Simulation summary

Formula	Symmetry	System	Functional	Remark	Formation energy [eV]
NbMoS<sub>4</sub> (niobium molybdenum sulfide)	P-6m2	neutral V<sub>S</sub> (next to 3 Nb), supercell size: 24 atoms, reference: pure elements	PBE	doubtful: it includes the strain energy of another functional's geometry	2.27
BaAg<sub>2</sub>O<sub>2</sub> (barium silver oxide)	I4<sub>1</sub>/amd	neutral Ag<sub>i</sub>, supercell size: 30 atoms, reference: pure elements	PBEsol+D3(BJ)	doubtful: it includes the strain energy of another functional's geometry	1.85
Zn4HfSiO8	I-4	neutral Hf interstitial, 28-atom cell, from the pure elements	MACE-MPA-0 (machine-learned potential)	-	0.67
Pb2HfTiO6	Pmm2	neutral O vacancy (next to 1 Hf and 1 Ti), 40-atom cell, from the pure elements	PBE	-	4.85
TaWTe4	P-6m2	neutral Te vacancy (next to 3 Ta), 24-atom cell, from the pure elements	rev-vdW-DF2	-	2.38
Na2Sb4O11	R-3c	neutral Na vacancy, 34-atom cell, from the pure elements	SevenNet-l3i5 (machine-learned potential)	-	4.53
Ba2ZrSnO6	P4/mmm	neutral O vacancy (next to 2 Zr), 30-atom cell, from the pure elements	AM05	doubtful: it includes the strain energy of another functional's geometry	6.41
CsSr<sub>2</sub>AsCl<sub>2</sub>	P-6m2	neutral Sr<sub>Cs</sub>, supercell size: 24 atoms, reference: pure elements	MACE-MPA-0 (machine-learned potential)	-	0.84
Al4P3As	Amm2	neutral As vacancy, under -1% of biaxial strain in the (001) plane, 32-atom cell, from the pure elements	revPBE	doubtful: it includes the strain energy of another functional's geometry	3.48
beta-Ge3N4	P63/m	neutral N interstitial, 28-atom cell, Ge-rich	LDA	doubtful: it includes the strain energy of another functional's geometry	4.93
InAl<sub>2</sub>N<sub>3</sub> (indium aluminum nitride)	Cm	neutral V<sub>In</sub> (site 2 of 2), supercell size: 36 atoms, reference: pure elements	r2SCAN	doubtful: it includes the strain energy of another functional's geometry	6.04
β-CdH<sub>2</sub>O<sub>2</sub>	-	neutral V<sub>Cd</sub>, supercell size: 30 atoms, reference: pure elements	rev-vdW-DF2	-	5.52
AlGaH<sub>6</sub> (aluminum gallium hydride)	Imma	neutral V<sub>H</sub> (next to 1 Al and 1 Ga), supercell size: 32 atoms, reference: pure elements	r²SCAN+rVV10	doubtful: it includes the strain energy of another functional's geometry	1.07
rock-salt HfN	Fm-3m	neutral V<sub>N</sub>, 32-atom simulation cell, N-rich chemical potentials	PBEsol	-	3.58
HfNbN<sub>2</sub> (hafnium niobium nitride)	P3m1	neutral V<sub>N</sub>, supercell size: 36 atoms, reference: pure elements	PBEsol	-	3.27
MgZnO<sub>2</sub> (magnesium zinc oxide)	R3m	neutral V<sub>Mg</sub> (site 2 of 2), supercell size: 32 atoms, reference: pure elements	MACE-MPA-0 (machine-learned potential)	-	6.91